DFT results

Task: estimate the r2SCAN result for SiO2 (space group C2221) ((001)-plane biaxial strain: -2%) (remark: doubtful).
Answer: strain normal to the (001) plane 0.072 %

Task: estimate the PBE result for TiHfCN (space group P4/mmm) ((001)-plane biaxial strain: +1%).
Answer: strain normal to the (001) plane -0.379 %

Task: estimate the PBEsol result for stannite-type Cu2ZnSnSe4 ((001)-plane biaxial strain: +1.6%).
Answer: strain normal to the (001) plane -2.083 %

Task: estimate the PBEsol result for PNbS4 (space group I-4) (-1% biaxial strain in the (001) plane).
Answer: strain normal to the (001) plane 1.029 %

Q: What does r2SCAN give for Ru5Cu2Al7 (space group P4/mmm) (+2.4% biaxial strain in the (001) plane)?
A: The strain normal to the (001) plane is -1.656 %.

Task: estimate the PBE result for RhAuPb4 (space group I422) (-1% biaxial strain in the (001) plane).
Answer: strain normal to the (001) plane 0.992 %

Q: What does LDA give for TiNbGa2 (space group Pmmm) ((001)-plane biaxial strain: -2.25%)?
A: The strain normal to the (001) plane is 1.919 %.

Task: estimate the PBEsol result for Ir2Pd (space group I4/mmm) ((001)-plane biaxial strain: +1.6%).
Answer: strain normal to the (001) plane -1.711 %